DFT results

1. TaNb (Pm-3m): r²SCAN CIELAB lightness L* 72, a* value 5, color parameter b* -4, C* value in CIELAB color space 6
2. Na₂LaIrH₈ (P3̄m1, trigonal): r²SCAN electron DOS effective mass 2.0 mₑ, effective density of states for electrons at T = 300 K 7.1e+19 cm^-3, energy distance from the lowest conduction band to the next 0.27 eV, effective hole mass 0.54 mₑ, hole DOS mass mdh 1.5 mₑ, valence band effective density of states Nv at 300 K 4.4e+19 cm^-3
3. Na6AgBr8 (Fm-3m): r²SCAN+rVV10 Ag magnetic moment 0.29 μ_B
4. Ca₃MgGa (Cmcm, orthorhombic): r²SCAN interband contribution to ε2 at 0.5 eV 77, interband contribution to ε2 at 0.75 eV 51, interband contribution to ε2 at 1 eV 30, interband contribution to ε2 at 1.25 eV 25, interband contribution to ε2 at 1.5 eV 17, interband contribution to ε2 at 2 eV 8.7
5. Y₃PdAl₃Sn₂ (P6̄2m, hexagonal), Sn-119 Mossbauer data: r²SCAN isomer shift (IS) at the Sn site relative to CaSnO₃ or SnO₂ 1.78 mm/s, ΔEQ(Sn) 1.30 mm/s, Vzz(Sn) -15.7 ×10²¹ V/m², asymmetry parameter of the electric field gradient at Sn 0.00
6. C₇H₉N₃S (P2₁/c, monoclinic): r²SCAN+rVV10 electron occupation of the 2p subshell per carbon atom 2.7, mean energy of the filled carbon 2p states measured from the valence band edge -5.06 eV, electron occupation of the 1s subshell per hydrogen atom 0.6, mean energy of the filled hydrogen 1s states measured from the valence band edge -6.52 eV, electron occupation of the 2p subshell per nitrogen atom 3.7, mean energy of the filled nitrogen 2p states measured from the valence band edge -5.55 eV
7. Ba3Ga2Al2 (Immm): r²SCAN magnetisation μ0M 0.011 T, electron spin polarisation at εF 6 %
8. LaInSe2 (Amm2): r²SCAN+rVV10 effective mass of electrons 0.64 mₑ
9. KBa₂Bi₂O₇ (I4mm, tetragonal): r²SCAN DOS at the Fermi level 0.11 per eV per atom
10. SrMgAg₂Al (I4̄m2, tetragonal): r²SCAN hyperbolic bandwidth 0.00 eV, average imaginary part of the interband relative permittivity (800–2500 nm) 37
11. Hg₃GaI (P1, triclinic): r²SCAN+rVV10 mean atomic volume 28 Å³ per atom
12. Mg₁₃Ga₃ (Amm2, orthorhombic): r²SCAN (ρλ)_max (worst transport axis) 19.9 ×10⁻¹⁶ Ω m²
13. C10H24CoN2O16S2 (P-1): r²SCAN+U+rVV10 net magnetic moment μ 0.1 μB per atom
14. CaLaMg (P4/nmm, tetragonal): r²SCAN CIELAB lightness L* 85, a* value 0.00, color parameter b* 7, C* value in CIELAB color space 7
15. YTiIr₂ (Fm3̄m, cubic): r²SCAN CIELAB lightness L* 73, a* value 8, color parameter b* 4, C* value in CIELAB color space 9
16. SbP2 (C2/m): r²SCAN+rVV10 unscreened plasma energy of the conduction electrons 2.29 eV, lowest bare plasma energy over all polarisations 1.51 eV, ħω of the lowest plasmon 17.33 eV, solar absorptance at zero transmittance 53 %, visible light transmittance of a 10 nm film 31 %, hyperbolic bandwidth 0.00 eV
17. Ba2Ag3GaGe4 (P-4m2): r²SCAN Vzz(Ba) -3.71 ×10²¹ V/m², asymmetry parameter of the electric field gradient at Ba 0.99, magnitude of the Ba quadrupole coupling constant 21.2 MHz, highest Ba NQR frequency 12.2 MHz, Vzz(Ga) -3.34 ×10²¹ V/m², asymmetry parameter of the electric field gradient at Ga 0.00
18. Y₂TaRu₅Si₂ (P4/mbm, tetragonal): r²SCAN DOS at the Fermi level 0.30 per eV per atom
19. CoMn(PO₄)₂ (P1, triclinic): r²SCAN+U hole effective mass mh* at 16° from the b* axis 1.6 mₑ, hole effective mass along a direction 17° from [101̄] 4.7 mₑ, hole effective mass along a direction 7° from [101] 21 mₑ
20. K2MnU3O12 (R-3m): HSE theoretical direct gap Eg^dir 3.17 eV, theoretical SOC-corrected band gap 2.64 eV
21. ScNi (Cmcm): r²SCAN Sc 3d contribution to N(EF) in states per eV per Sc atom 0.76, Ni 3d contribution to N(EF) in states per eV per Ni atom 0.32
22. LaAgTiO₄ (P4/nmm, tetragonal): r²SCAN formation energy -2.8 eV atom⁻¹
23. Ti₃Nb₃Si₂ (R32, rhombohedral): r²SCAN (remark: metallic, and in good metals electrons carry most of the heat) bulk modulus divided by modulus of rigidity 2.47, vl 6.32 km s⁻¹, transverse acoustic velocity 3.24 km s⁻¹, mean sound velocity vm 3.63 km s⁻¹, Debye temperature (ΘD) 428 K, theoretical minimum κL 1.1 W/m·K
24. BaMgZn₂Br₈ (P3̄, trigonal): r²SCAN+rVV10 formation energy -1.5 eV atom⁻¹